Calculated properties

- amorphous InGaZnO4, O atom (neighbours Ga at 1.87 Å (which has 4 O), In at 2.07 Å (5 O), In at 2.13 Å (4 O); 3.26 Å from the defect) at an O vacancy (charge 0; the missing O was bonded to 2 In and 1 Ga; nearest metals In at 1.9 Å, In at 1.9 Å, Ga at 3.0 Å, In at 3.1 Å and Ga at 3.5 Å), 1 eV broadening, energy scale calibrated to ZnO's measured peak: r²SCAN with half a core hole (remark: not checked against measurements; a learned potential made the glass) O K-edge XAS peak cross-section (1st of 3 peaks) 0.91 Mb, σ_peak (O K-edge, 2nd of 3 peaks) 0.85 Mb, O K-edge absorption cross section at the 3rd of 3 peaks 0.64 Mb